1. orthorhombic barium chloride (0 0 1), d_slab = 18.7 Å: PBEsol+D3 (remark: doubtful: it includes the strain energy of another functional's geometry) γ_surf 0.42 J m-2
2. ordered NiGe₀.₅Si₀.₅ (1 0 0) [Pmn2₁], d_slab = 8.5 Å: DFT (PBEsol) (remark: doubtful: it includes the strain energy of another functional's geometry) γ_surf 1.89 J m-2
3. aluminum nitride (1 1 0) [Fm3̄m], d_slab = 21.5 Å: WC (remark: doubtful: it includes the strain energy of another functional's geometry) γ_surf 3.38 J m-2
4. fcc nickel (1 1 1), d_slab = 12.2 Å: MEAM (force field) γ_surf 1.60 J m-2; vs experiment: Ni (Fm-3m): mean surface energy 1.73 J/m²
5. ordered Hf₀.₅Zr₀.₅O₂ (0 1 0) [P2₁/c], d_slab = 7.3 Å: SevenNet-0+D3(BJ) (machine-learned potential) γ_surf 1.50 J m-2
6. ordered W₀.₆Mo₀.₄ (0 1 0) [Fmmm], d_slab = 4.5 Å: DFT (PBE) γ_surf 2.93 J m-2
7. CsCl-type BeNi (1 1 0), d_slab = 5.5 Å: SevenNet-l3i5 (machine-learned potential) γ_surf 2.22 J m-2
8. Cu₃Al (0 0 1) [Pmmn], d_slab = 9.1 Å: DFT (PBE) γ_surf 1.28 J m-2
9. γ-tin(II) fluoride (0 0 1) [P4₁2₁2], d_slab = 10.2 Å: DFT-LDA (remark: doubtful: it includes the strain energy of another functional's geometry) γ_surf 0.26 J m-2
10. Pt₂Pd₄GeSi₂ (1 1 0) [Amm2], d_slab = 5.2 Å: r2SCAN meta-GGA (remark: doubtful: it includes the strain energy of another functional's geometry) γ_surf 1.49 J m-2
11. TaVC2 [R-3m], (11-20) surface, 7.7 Å film: BLYP (remark: doubtful: it includes the strain energy of another functional's geometry) γ_surf 2.71 J m-2
12. zinc blende ZnSe (1 1 0), d_slab = 10.0 Å: SCAN (remark: doubtful: it includes the strain energy of another functional's geometry) γ_surf 0.44 J m-2; vs experiment: surface energy 0.6 J/m² ((110) face, fracture energy, fracture experiments)
13. Co₂NiSi₆ (112̄0) [P3̄m1], d_slab = 3.8 Å: PET-OMat-S (machine-learned potential) γ_surf 1.50 J m-2
14. In₂Ga₃N₂As₃ (1 0 0) [Imm2], d_slab = 3.9 Å: DFT-LDA (remark: doubtful: it includes the strain energy of another functional's geometry) γ_surf 0.62 J m-2
15. InAlPAs [R3m], (11-20) surface, 4.0 Å film: DFT (PBE) (remark: doubtful: it includes the strain energy of another functional's geometry) γ_surf 0.48 J m-2
16. aluminum oxide (112̄0) [R3m], d_slab = 7.6 Å: rigid-ion Morse (force field) γ_surf 2.50 J m-2; vs experiment: Al2O3 (phase not stated): mean surface energy 0.905 J/m² (face)
17. InGaAsSb (112̄0) [P3m1], d_slab = 6.4 Å: AM05 (remark: doubtful: it includes the strain energy of another functional's geometry) γ_surf 0.33 J m-2
18. cubic double perovskite Ba₂CaMoO₆ (1 1 0), d_slab = 5.9 Å: SevenNet-l3i5 (machine-learned potential) γ_surf 0.77 J m-2
19. fcc titanium (0 0 1), d_slab = 6.2 Å: WC (remark: doubtful: it includes the strain energy of another functional's geometry) γ_surf 1.78 J m-2; vs experiment: Ti (P63/mmc): mean surface energy 1.7 J/m²
20. Ru₂CoNi (1 1 0) [Pmmm], d_slab = 6.3 Å: r2SCAN+rVV10 (remark: doubtful: it includes the strain energy of another functional's geometry) γ_surf 2.54 J m-2
21. Ti3NbCN3 [Cm], (010) surface, 6.0 Å film: MACE-MPA-0 (machine-learned potential) γ_surf 2.67 J m-2
22. TlInP₂ (112̄0) [R3m], d_slab = 4.3 Å: DFT (PBE) γ_surf 0.38 J m-2
23. In₃PAs₂ (112̄0) [P3m1], d_slab = 4.3 Å: PET-OMat-S+D3(BJ) (machine-learned potential) γ_surf 0.59 J m-2
24. WSnTe₄ (1 1 0) [Imma], d_slab = 11.1 Å: r2SCAN meta-GGA γ_surf 0.13 J m-2